| formula | case | method | remark | result |
|---|---|---|---|---|
| initially clean α-Al2O3(0001) slab in which 10.2 oxygen atoms per nm² have each been exchanged for 2 F | 1.37 nm² supercell | r²SCAN+rVV10 | a rebuilt layer, which a real surface needn't reach; from a provisional projection | mean F-Al ICOHP (added F bonded to 2 Al) -5.20 eV; mean F-Al bond order ICOBI (added F bonded to 2 Al) 0.37 |
| hydroxylated m-ZrO2(-111) surface (4.5 bridging OH/nm²) | reaction Mo(MeCp)(CO)2(NO) → Mo(MeCp)(CO)(NO)* + CO (Mo(MeCp)(CO)2(NO) = dicarbonyl(methylcyclopentadienyl)(nitrosyl)molybdenum), surface cell area 1.33 nm² | optB88-vdW//r²SCAN+rVV10 | not checked against measurements | reaction energy (from the separated reactants to the adsorbed products) -0.41 eV; reaction energy (from the separated reactants to the separated products) -0.17 eV; desorption energy of the gaseous product 0.24 eV |
| oxygen vacancy near the a-Al2O3/a-InGa3Zn2O8 interface | d = 6.3 Å from interface 1 into a-InGa3Zn2O8, first shell 1 Ga / 2 In / 1 Zn | r2SCAN meta-GGA | one site in one model; shallow levels aren't counted; a lower structure may be missing | stable charge across the gap of amorphous InGa3Zn2O8 2 e |
| wurtzite AlN with Mg on 12.5% of the cation sites and Si on 12.5% of the cation sites | stress-free, one quasi-random Al36Mg6Si6N48 cell | r2SCAN meta-GGA | the same calculation in HSE06 missed its lab check | theoretical band gap (counting any defect levels) 3.60 eV |
| the reaction CH3N* → CH3* + N* on Al/Co-terminated CoAl(110) | - | harmonic transition-state theory on optB88-vdW//rev-vdW-DF2 | the same calculation in rev-vdW-DF2 missed its lab check on barriers | log10 of the forward rate constant in s⁻¹ (200 °C) -4.2; log10 of the forward rate constant in s⁻¹ (300 °C) -1.1; log10 of the forward rate constant in s⁻¹ (400 °C) 1.1; log10 of the backward rate constant in s⁻¹ (300 °C, per site at unit coverages) -1.4 |
| gaseous Ru(EtCp)2 | name: bis(ethylcyclopentadienyl)ruthenium | PBE0-D3(BJ)//ωB97X-D3(BJ) | not checked against measurements | adiabatic ionization energy 6.82 eV |
| anatase (titanium(IV) oxide) | interstitial Ga (Ga_i), lowest-energy state along the hop path | r2SCAN meta-GGA | not checked against measurements | lowest principal value of the elastic dipole (positive if it expands the crystal) (charge +3, Fermi level at the valence band top) 11.4 eV; middle principal value of the elastic dipole (positive if it expands the crystal) (charge +3, Fermi level at the valence band top) 16.6 eV; highest principal value of the elastic dipole (positive if it expands the crystal) (charge +3, Fermi level at the valence band top) 20.8 eV |
| non-crystalline InGaZnO4 | O atom (neighbours Ga at 1.83 Å (which has 4 O), Zn at 1.94 Å (5 O), Zn at 2.05 Å (6 O), In at 2.61 Å (6 O)), undefected host, quenched structure no. 7, broadening width 1 eV, energies corrected to reproduce the experimental peak in ZnO | r²SCAN with half a core hole | such values missed their lab check; a learned potential made the glass | onset of the O K-edge absorption (where the cross-section reaches 0.25 Mb) 531.78 eV; centroid of the O K-edge absorption (over 528 to 548 eV) 538.94 eV; peak energy of the O K-edge absorption (1st of 3 peaks) 535.0 eV; peak energy of the O K-edge absorption (2nd of 3 peaks) 536.6 eV; peak energy of the O K-edge absorption (3rd of 3 peaks) 545.7 eV |
| amorphous In-Ga-Zn oxide (In:Ga:Zn = 1:1:4) | Zn atom (bonded to 4 O; 2.95 Å from the defect) at an O vacancy holding one H (charge +1; as H on metal; the missing O was bonded to 1 In, 1 Ga and 1 Zn; nearest metals In at 1.8 Å, Zn at 2.5 Å, Ga at 2.6 Å, In at 3.2 Å and Zn at 3.4 Å) | r2SCAN meta-GGA | such values missed their lab check; a learned potential made the glass | quadrupole coupling C_Q of ⁶⁷Zn 26.0 MHz; field-gradient asymmetry η 0.23 |
| a free-standing (001) film of 6 cation layers cut from α-PbO2-type (Pbcn) SnO2 | indexed on a 4.7 × 5.7 × 5.2 Å cell, bare | one-shot HSE06 on r²SCAN+rVV10 orbitals and geometries | not checked against measurements; a one-shot gap may be too wide; the k-mesh can miss a band edge | electron affinity (mean of both faces) 6.22 eV; theoretical band gap (counting any surface states) 2.21 eV |
| wurtzite AlN co-doped with Zn (12.5% of cation sites) and Hf (12.5% of cation sites) | zero external stress, single Al36Zn6Hf6N48 SQS cell, lowest-lying free (unconstrained) switching path found, 48-f.u. cell | HSE06 on r²SCAN+rVV10 geometries | not checked against measurements | switching barrier 66.8 meV per formula unit |
| one Cr atom adsorbed on free-standing monolayer h-BN with a six-atom (one-ring) hole whose 6 rim atoms are each capped by one H | - | rev-vdW-DF2 on r²SCAN+rVV10 geometries | not checked against measurements | barrier to pass through the sheet from where it lands 0.88 eV |
| fcc Cu(111) / Ir2Si-terminated MnP-type IrSi(101) junction | from bottom to top, interface supercell of 10:2 surface cells, strain no more than 2.2%, close-packed rows 7° off those of the crystal before | LAK + Landauer transport | the same calculation in r2SCAN missed its lab check on sharp joins of pure metals; an idealized interface | specific resistance 3.90 fΩ m²; mean electron reflection probability (incident from the lower Cu) 85.2 %; mean electron reflection probability (incident from the upper IrSi) 43.6 %; Landauer conductance per area 0.1651 ×10¹⁵ S/m² |
| YAG (yttrium aluminium garnet) | substitutional Zr on the Y site (ZrY) | r²SCAN with HSE06 band edges | such peaks were too low in GaN; this method missed its lab check on levels | emission peak if radiative (hole capture at charge 0) 4.02 eV |
| gas-phase dissociative electron attachment e⁻ + SnMe3(vinyl) → SnMe2(vinyl) + CH3⁻ | - | B2GP-PLYP-D3(BJ)//ωB97X-D3(BJ) | not checked against measurements | thermochemical threshold energy at 0 K 2.95 eV |
| clean NiSi(010) (Pnma setting, b the shortest axis) | Cl atom (bonded to Si of the surface; one of 2 alike) of reacted TaCl5 (split into Cl3Ta (on Ni and Si) and 2 × Cl (on Si)), θ = 0.89 nm⁻² | PBEsol ΔSCF on r²SCAN+rVV10 geometries | its lab check passed, but had no case like this; the thin slab distorts; the surface is metastable, as it has a lower form; other products may be lower | core-level Cl 2p3/2 binding energy (from the Fermi level, calibrated to one measured line) 198.63 eV |